DFT results

At the r2SCAN+rVV10 level, Ag5SbTe6 (No. 12) shows a nearest neighbours (Ag–Te) of 2.85 Å and a nearest neighbours (Sb–Te) of 2.99 Å.
According to r²SCAN, O6PuTl2U (No. 225) has a magnetisation of 0.29 T.
At the r²SCAN level, B4EuOs4 (No. 86) shows a nearest neighbours (B–B) of 1.78 Å, a nearest neighbours (Os–B) of 2.13 Å and a nearest neighbours (Eu–B) of 2.92 Å.
According to r2SCAN+rVV10, RbCdPuS3 (P21/m) has an electron density of states mass of 8.9 m_e, an effective density of conduction states at 300 K of 6.7e+20 per cm³, a distance to the next conduction band of its spin of 0.00 eV, a distance to the conduction bottom of the other spin of 0.53 eV, a hole mass of 1.2 m_e and a hole density of states mass of 1.9 m_e.
According to r²SCAN, CrSi2Ti (No. 55) has a mean Bader basin volume (Ti) of 10.0 Å³, a mean Bader basin volume (Cr) of 11.1 Å³ and a mean Bader basin volume (Si) of 16.1 Å³.
At the HSE06 level, EuO6Ta2 (No. 123) shows a calculated band gap of 0.5 eV.
At the r²SCAN level, H2O12S3Th (No. 2) shows a hydrostatic bulk modulus of 40.6 GPa.
At the r2SCAN+U+rVV10 level, Br4CsNi (No. 12) shows a formation energy of -0.9 eV per atom.